MACE-MPA-0 (machine-learned potential) predicts that ordered GaP<sub>0.5</sub>Sb<sub>0.5</sub> [R3m, #160] ((0001) biaxial strain, ε<sub>∥</sub> = +2.4%, ε<sub>⊥</sub> = 0) (remark: without LO-TO splitting) has a highest-frequency Γ mode without LO–TO splitting of 338 cm^-1.
DFT-PBEsol predicts that ordered Ga<sub>0.75</sub>Al<sub>0.25</sub>P<sub>0.25</sub>Sb<sub>0.75</sub> [R3m, #160] has a Debye characteristic temperature from elastic data of 280.8 K.
DFT (LDA) predicts that LuRhH<sub>6</sub> [R-3m, #166] has a volume per atom of 7 Å3/atom.
DFT-PBEsol gives Ce<sub>2</sub>N<sub>2</sub>Se [P-3m1, #164] ((0001) biaxial strain, ε<sub>∥</sub> = -3%, ε<sub>⊥</sub> = 0) a strain energy of 33.77 meV per atom and an avg. in-plane stress (+ = tension) of -10.45 GPa.